Computed values

formula, symmetry, functional, volume [Å³/atom]
La3As2S, "Immm, no. 71", PET-OMat-S (machine-learned potential), 28.3
MgCd3Sn2O8, Pm, SevenNet-l3i5 (machine-learned potential), 12.8